Simulation summary

Cs2SrMnBr6 (P-3m1), neutral Li interstitial, 30-atom cell by r²SCAN → calculated widest band gap in the vicinity of the Fermi level 1.907 eV, calculated HOMO-LUMO gap 0.266 eV
Bi₄GeSe₇ (P-3m1) by HSE → calculated widest band gap in the vicinity of the Fermi level 0.885 eV, calculated HOMO-LUMO gap 0.885 eV
Cd3Se2Te (Imm2), S substituting for Se, 1 in 10 by LDA → calculated widest band gap in the vicinity of the Fermi level 0.212 eV, calculated HOMO-LUMO gap 0.212 eV
chalcopyrite CuBSe2 (I-42d) by HSE → calculated widest band gap in the vicinity of the Fermi level 2.382 eV, calculated HOMO-LUMO gap 2.382 eV